Calculated properties

* Co1 Ti1 (Pm-3m, No. 221): r2SCAN (remark: run without spin, though r2SCAN and PBEsol would make the crystal ferromagnetic) unrelaxed bulk modulus (homogeneous strain, fixed internal coordinates) 197 GPa